DFT results

PET-OMat-S+D3(BJ) (machine-learned potential) predicts that Pt1 S6 Se2 Sn3 in P3m1 (uniaxial strain ε = -1.2% along [11-20]) has an energy relative to the unstrained cell of 1.156 meV/atom and a uniaxial stress, positive in tension of -1.416 GPa. r²SCAN gives Ag1 Cd1 Cu1 Si1 Te4 in I-4 (biaxially strained by +2% in the (110) plane, cell otherwise fixed) an energy relative to the unstrained cell of 7.893 meV/atom and a mean in-plane stress, positive in tension of 2.035 GPa. r²SCAN predicts that Bi2 Na1 O6 Ta1 in R3 (biaxially strained by +1.5% in the (10-10) plane) has an energy relative to the unstrained cell of 1.395 meV/atom and a mean in-plane stress, positive in tension of 1.015 GPa. r2SCAN+D3(BJ) predicts that 2H-tungsten diselenide (biaxially strained by +0.75% in the (0001) plane) has an energy relative to the unstrained cell of 1.634 meV/atom and a mean in-plane stress, positive in tension of 1.755 GPa. GFN1-xTB (tight binding) predicts that Al1 B4 N5 in R3m (biaxially strained by -0.5% in the (0001) plane) has an energy relative to the unstrained cell of 0.772 meV/atom and a mean in-plane stress, positive in tension of -3.593 GPa. optB88-vdW gives TiNBr in R-3m (-3% uniaxial strain along [11-20]) an energy relative to the unstrained cell of 6.494 meV/atom and a uniaxial stress, positive in tension of -4.305 GPa. r²SCAN gives LiInSSe in I212121 (-3% uniaxial strain along [100]) an energy relative to the unstrained cell of 1.615 meV/atom and a uniaxial stress, positive in tension of -0.673 GPa. r²SCAN predicts that CaIn2O4 in Cmcm (+0.5% biaxial strain in the (100) plane) has an energy relative to the unstrained cell of 0.647 meV/atom and a mean in-plane stress, positive in tension of 1.630 GPa. MACE-MPA-0+D3(BJ) (machine-learned potential) gives O6 Ru1 Sr1 Te1 in P312 (under uniaxial strain of -2.4% in the [0001] direction, other dimensions fixed) an energy relative to the unstrained cell of 2.578 meV/atom and a uniaxial stress, positive in tension of -2.450 GPa. rVV10 predicts that magnesium telluride (MgTe) in R-3m (uniaxial strain ε = +2% along [11-20]) has an energy relative to the unstrained cell of 1.322 meV/atom and a uniaxial stress, positive in tension of 0.629 GPa. LDA gives Mg3Te2S in Cc (+1.5% biaxial strain in the (001) plane) an energy relative to the unstrained cell of 3.016 meV/atom and a mean in-plane stress, positive in tension of 1.131 GPa. rigid-ion Morse (force field) gives beta-Al2TiO5 in Cmcm (+1.5% biaxial strain in the (100) plane, other dimensions held) (remark: doubtful: it relaxed to a cell whose proportions differ from the given one's by over 8%) an energy relative to the unstrained cell of 4.709 meV/atom and a mean in-plane stress, positive in tension of 4.668 GPa. PBEsol+D3(BJ) predicts that Ba2 Lu1 O6 P1 in Fm-3m (biaxially strained by -0.8% in the (001) plane) has an energy relative to the unstrained cell of 1.878 meV/atom and a mean in-plane stress, positive in tension of -2.898 GPa. GFN1-xTB (tight binding) predicts that Al2 As2 In1 P1 in I-4m2 (uniaxial strain ε = -2% along [110]) has an energy relative to the unstrained cell of 1.315 meV/atom and a uniaxial stress, positive in tension of -0.878 GPa. PET-OMat-S (machine-learned potential) predicts that Be2SnGeAs4 in I-4 (+1% biaxial strain in the (001) plane) has an energy relative to the unstrained cell of 1.470 meV/atom and a mean in-plane stress, positive in tension of 1.079 GPa. r²SCAN gives As4 Be1 Cd1 Si2 in I-4 (uniaxial strain ε = -1.5% along [001]) an energy relative to the unstrained cell of 1.228 meV/atom and a uniaxial stress, positive in tension of -1.210 GPa. r²SCAN gives O2 S3 Sb2 Sr2 in C2/m (biaxially strained by +2.4% in the (001) plane) an energy relative to the unstrained cell of 8.176 meV/atom and a mean in-plane stress, positive in tension of 2.352 GPa. MACE-MPA-0 (machine-learned potential) gives Al2 As1 Sb1 in R3m (uniaxial strain ε = +3% along [0001]) an energy relative to the unstrained cell of 6.571 meV/atom and a uniaxial stress, positive in tension of 2.630 GPa. SevenNet-0 (machine-learned potential) predicts that Au2 Cu1 Sn1 in R3m (biaxially strained by -0.5% in the (10-10) plane) has an energy relative to the unstrained cell of 0.072 meV/atom and a mean in-plane stress, positive in tension of -0.110 GPa. r²SCAN predicts that Cd2 Hg1 Se4 Zn1 in Cm (biaxially strained by +1.6% in the (001) plane) has an energy relative to the unstrained cell of 2.701 meV/atom and a mean in-plane stress, positive in tension of 0.984 GPa. MACE-MPA-0+D3(BJ) (machine-learned potential) gives alpha-Bi2SeO5 (under uniaxial strain of +1.6% in the [001] direction, other dimensions fixed) an energy relative to the unstrained cell of 1.498 meV/atom and a uniaxial stress, positive in tension of 1.843 GPa. GGA-PBEsol predicts that Mg3MoP4 in Pmn21 (-1% uniaxial strain along [100]) has an energy relative to the unstrained cell of 0.239 meV/atom and a uniaxial stress, positive in tension of -0.317 GPa. r2SCAN+D3(BJ) gives pyrite-type SiN2 (uniaxial strain ε = +1.5% along [110]) an energy relative to the unstrained cell of 4.206 meV/atom and a uniaxial stress, positive in tension of 12.26 GPa. HSE predicts that As2 In4 N1 P1 in P3m1 (biaxially strained by +3% in the (10-10) plane) has an energy relative to the unstrained cell of 16.06 meV/atom and a mean in-plane stress, positive in tension of 3.463 GPa. SevenNet-0 (machine-learned potential) predicts that L12 TiIr3 in Pm-3m (biaxially strained by -1% in the (001) plane) has an energy relative to the unstrained cell of 2.230 meV/atom and a mean in-plane stress, positive in tension of -2.504 GPa. PET-OMat-S (machine-learned potential) gives beta-barium hexafluorozirconate (biaxially strained by -1.5% in the (001) plane) an energy relative to the unstrained cell of 2.283 meV/atom and a mean in-plane stress, positive in tension of -1.498 GPa. r²SCAN predicts that Al2 As1 B1 P2 in P3m1 (biaxially strained by +1% in the (0001) plane, cell otherwise fixed) has an energy relative to the unstrained cell of 2.527 meV/atom and a mean in-plane stress, positive in tension of 2.205 GPa. GGA-PBEsol predicts that Al3 In1 N4 in Pm (biaxially strained by -2% in the (010) plane) has an energy relative to the unstrained cell of 10.57 meV/atom and a mean in-plane stress, positive in tension of -7.204 GPa. LDA predicts that Au1 Ga1 Se2 in P4_2/m (biaxially strained by +2% in the (110) plane) has an energy relative to the unstrained cell of 2.759 meV/atom and a mean in-plane stress, positive in tension of 0.869 GPa. PBEsol+D3 gives Ag3 I4 Li1 in I-42m (biaxially strained by +3% in the (001) plane) an energy relative to the unstrained cell of 1.557 meV/atom and a mean in-plane stress, positive in tension of 0.240 GPa. r²SCAN predicts that Ba2 Hf1 Se4 in I4/mmm (biaxially strained by +1.5% in the (001) plane) has an energy relative to the unstrained cell of 4.760 meV/atom and a mean in-plane stress, positive in tension of 1.569 GPa. GGA-PBEsol gives thortveitite (Sc2Si2O7) in C2/m (+1.2% biaxial strain in the (001) plane) an energy relative to the unstrained cell of 2.378 meV/atom and a mean in-plane stress, positive in tension of 2.748 GPa.